Calculated properties

[GGA-PBE] Al₂BAs₃ (P3m1), constrained to the Ga₂BAs₃ lattice: mean distance to the nearest neighbour = 2.287 Å, mean distance from the Al site to its 4 nearest neighbours = 2.425 Å
[GGA-PBEsol] YGaAlN3 (C2/m), on the lattice of YScAlN3: mean distance to the nearest neighbour = 2.069 Å, mean distance from the Ga site to its 6 nearest neighbours = 2.235 Å
[GGA-PBEsol] YAg₂ (P6/mmm), constrained to the YGa₂ lattice: mean distance to the nearest neighbour = 2.648 Å, mean distance from the Ag site to its 3 nearest neighbours = 2.402 Å
[r²SCAN] PtSe₂, free-standing 2D crystal: mean distance to the nearest neighbour = 2.511 Å, height between the outermost atoms = 2.640 Å, lattice constant a = 3.700 Å, mean distance from the Pt site to its 6 nearest neighbours = 2.511 Å
[GGA-PBE] LiBGeO₄ (I4̄), shear strain of +1.5% between the [110] and [001] directions: mean distance to the nearest neighbour = 1.601 Å, shortest distance from B to its first shell of neighbours = 1.481 Å, longest distance from B to its first shell of neighbours = 1.489 Å
[rev-vdW-DF2] Ge₂SbInS₅ (P3m1), constrained to the Ge₂SbGaS₅ lattice: mean distance to the nearest neighbour = 2.621 Å, mean distance from the In site to its 6 nearest neighbours = 2.656 Å
[GGA-PBE] VTaO4 (Cmmm), +1% biaxial strain in the (100) plane, other dimensions held: mean distance to the nearest neighbour = 2.009 Å, shortest distance from V to its first shell of neighbours = 2.016 Å, longest distance from V to its first shell of neighbours = 2.089 Å
[r²SCAN] Sc₂Mg (P6₃/mmc), constrained to the Sc₂Al lattice: mean distance to the nearest neighbour = 2.911 Å, mean distance from the Mg site to its 11 nearest neighbours = 3.086 Å
[r²SCAN] TiNbCN (P4/mmm), on the lattice of HfNbCN: mean distance to the nearest neighbour = 2.240 Å, mean distance from the Ti site to its 6 nearest neighbours = 2.252 Å
[GGA-PBE] InSbTe₃, free-standing 2D crystal, biaxially strained in plane by +3%: mean distance to the nearest neighbour = 3.005 Å, height between the outermost atoms = 7.023 Å, shortest distance from Te to its first shell of neighbours = 2.961 Å, longest distance from Te to its first shell of neighbours = 3.288 Å
[GGA-PBEsol] RuIr2NbO8 (Imm2), +4.5% shear strain between [100] and [010]: mean distance to the nearest neighbour = 1.972 Å, shortest distance from O to its first shell of neighbours = 1.941 Å, longest distance from O to its first shell of neighbours = 2.059 Å
[GGA-PBE] Bi3SbS3Te3, sheet, -2% biaxial strain in its plane: mean distance to the nearest neighbour = 2.904 Å, height between the outermost atoms = 7.359 Å, shortest distance from Te to its first shell of neighbours = 2.986 Å, longest distance from Te to its first shell of neighbours = 3.041 Å